Calculated properties

With G0W0 from r2SCAN, we obtain for KBaBiCdO6 (F-43m) a G0W0 band narrowing at the Fermi level (r2SCAN starting point) of 14 %, a width of the occupied bands in r²SCAN-based single-shot GW of 7.57 eV and a Z(E$_F$) from r2SCAN-based G0W0 of 0.48.

With r2SCAN, we obtain for Si26BC24N (Pm) a ΔH$_f$ of -0.30 eV per atom.

Calculations on lithium zinc indium nitride (LiZnInN$_2$) (I2$_1$2$_1$2$_1$) with HSE06 yield a ΔH$_f$ of -0.09 eV per atom.

Calculations on TiNb3N4 (Pm-3m) with r2SCAN yield a magnetic moment of 0.00 Bohr magnetons per atom.

Calculations on scandium hafnium nitride (Sc$_3$Hf$_4$N$_8$) (C2/m) with r2SCAN yield a crystal density of 8.77 g/cm3, an E$_{hull}$ (compound itself excluded from the hull) of 79 meV atom⁻¹, a cohesion energy of 7.02 eV per atom and a density of states at the Fermi level of 0.11 per eV per atom.

With r2SCAN, we obtain for the (310) surface of barium palladium antimonide (BaPd$_4$Sb$_4$) (I4/m) an E$_{vac}$ − E$_F$ of 3.91 eV.

Calculations on NaCd11In2 (Ibam) with r2SCAN yield a magnetic moment of 0.00 Bohr magnetons per atom.

Calculations on Ge$_5$P$_{12}$Te$_5$ (Pm) with r2SCAN+rVV10 yield a ΔH$_f$ of 0.01 eV per atom.

Calculations on Mg2IrTcO6 (P-1) with r2SCAN yield a calculated minimum direct band gap of 0.54 eV.

Calculations on Ba$_6$Gd$_2$Te$_3$O$_{18}$ (R$\bar{3}$m) with r2SCAN yield a crystal density of 6.82 g/cm3, an E$_{hull}$ (compound itself excluded from the hull) of -36 meV atom⁻¹ and a cohesion energy of 5.30 eV per atom.

Calculations on Bi2Sn2O7 (I-42d) (gap: HSE06, wavelength: 193, period: 100, width: 30, height: 150) with Meep, on r2SCAN with the gap of HSE06 yield a wire-grid polarizer extinction ratio at 193 nm of 38.7 dB and a TM transmittance of the wire-grid polarizer at 193 nm of 20 %.

Calculations on Hf2BBi (P63/mmc) with r2SCAN+rVV10 yield a volume of 19.0 Å³ per atom.

Calculations on Li5Be2Si2 (P-3m1) (spin-orbit: if heavy) with r2SCAN yield a minimum over directions of the phonon-limited resistivity ρ at room temperature (r2SCAN, with SOC correction if any) of 25.19 μΩ cm, a resistivity along the most resistive direction divided by that along the least resistive (r²SCAN, any spin-orbit correction included) of 1.24, a phonon-limited electrical resistivity at 77 K from the Ziman formula of 2.88 μΩ cm, a phonon-limited TCR at room temperature (r2SCAN, including any SOC correction) of 0.408 % per K, a τ$_{Drude}$ (300 K, r2SCAN, SOC-corrected where applicable) of 12.9 fs and a r2SCAN plasma energy including any spin-orbit correction of 3.75 eV.

With r2SCAN, we obtain for TaCu$_3$Po$_4$ (Pc) a crystal density of 9.17 g/cm3, an E$_{hull}$ (compound itself excluded from the hull) of 273 meV atom⁻¹, a cohesion energy of 3.34 eV per atom and a density of states at the Fermi level of 0.48 per eV per atom.

Calculations on Sr$_3$Ta$_6$Si$_4$O$_{26}$ (P$\bar{6}$2m) with r2SCANh yield a calculated minimum direct band gap of 4.57 eV, a crystal density of 5.94 g/cm3 and an E$_{hull}$ (compound itself excluded from the hull) of 3 meV atom⁻¹.

Calculations on rubidium tin telluride (Rb$_2$SnTe$_4$) (Pnma) (temperature: 300) with Boltzmann equation in PET-MAD, on a structure that the potential relaxed and DFT didn't yield a ratio of coherences' conductivity κ$_C$ to total lattice thermal conductivity at room temperature (Boltzmann equation, machine-learned force field) of 42.00 %, a τ$_{4ph}$⁻¹/τ$_{tot}$⁻¹ for heat-carrying phonons at room temperature (machine-learned potential, Boltzmann equation) of 15.0 %, a MFP below which phonons contribute 50% of κ$_{lat}$ at room temperature (ML potential, BTE) of 4.5 nm, a lattice contribution to the a-axis thermal conductivity at room temperature (MLFF + BTE) of 0.18 W/m-K, a lattice thermal conductivity κ$_b$ at room temperature from BTE calculations with an ML potential of 0.30 W/m-K and a κ$_L$ along c at room temperature (MLIP-BTE) of 0.21 W/m-K.

With r2SCAN, we obtain for Ti$_4$Nb$_2$GaAlH$_2$ (C2) a ΔH$_f$ of -0.39 eV per atom.

With r2SCAN+rVV10, we obtain for indium aluminum bismuth antimonide (InAl$_4$Bi$_2$Sb$_3$) (R3m) a modulus of rigidity of 27 GPa and a Young's modulus E of 70 GPa.

With r2SCAN+rVV10, we obtain for CsScP2Se6 (P312) a bulk modulus B of 21 GPa.

With the Boltzmann equation for a metal (on r2SCAN's electron-phonon coupling, with PBEsol's spin-orbit correction), we obtain for Hf$_2$ZrB$_4$C (R$\bar{3}$m) (spin-orbit: if heavy) a phonon-limited electrical resistivity at room temperature of 7.11 μΩ cm, a minimum over directions of the phonon-limited resistivity ρ at room temperature (r2SCAN, with SOC correction if any) of 6.88 μΩ cm, a resistivity along the most resistive direction divided by that along the least resistive (r²SCAN, any spin-orbit correction included) of 1.11, an electron MFP at room temperature (r²SCAN, incl. SOC correction if any) of 37.1 nm, a τ$_{Drude}$ (300 K, r2SCAN, SOC-corrected where applicable) of 38.9 fs and a 300 K resistivity of 8-nm-wide square nanowires from r2SCAN, corrected for spin-orbit interaction where applicable of 33.7 μΩ cm.

Calculations on CsRbHg$_2$Cd$_4$Te$_7$ (Cmm2) with r2SCAN yield a modulus of rigidity of 10 GPa and a Young's modulus E of 26 GPa.

Calculations on gallium tin sulfide (Ga$_2$SnS$_3$) (P3m1) with r2SCAN+rVV10 yield a modulus of rigidity of 17 GPa and a Young's modulus E of 42 GPa.

Calculations on epsilon1-Cu$_3$Ge (Pmmn) with PBEsol yield a magnetic moment of 0.00 Bohr magnetons per atom.

Calculations on magnesium tin antimonide (MgSnSb$_2$) (I$\bar{4}$2d) with r2SCAN+rVV10 yield a modulus of rigidity of 18 GPa and a Young's modulus E of 47 GPa.